1. cubic Ta1 W2 (Fd3̄m): BLYP (remark: doubtful: it includes the strain energy of another functional's geometry) formation energy 0.10 eV per atom
2. Cs2NaAgF6 (Fm-3m): SevenNet-0 (machine-learned potential) formation energy -2.11 eV per atom
3. orthorhombic Co3 Ge1 Y3 (Cmcm): MACE-MPA-0 (machine-learned potential) formation energy -0.38 eV per atom
4. orthorhombic Ge1 Pt1 Ru3 Si2 Zr2 (Amm2): SCAN (remark: doubtful: it includes the strain energy of another functional's geometry) formation energy -0.80 eV per atom
5. monoclinic In3 La2 S6 Y1 (C2/m): r²SCAN formation energy -1.64 eV per atom
6. BaLaFe2O5 (P4/mmm): GGA-PBEsol formation energy -2.29 eV per atom
7. Al3NP2 (P3m1): GGA-PBEsol formation energy -0.59 eV per atom
8. trigonal Ge1 Pb3 Sn4 (P3m1): LDA (remark: doubtful: it includes the strain energy of another functional's geometry) formation energy 0.20 eV per atom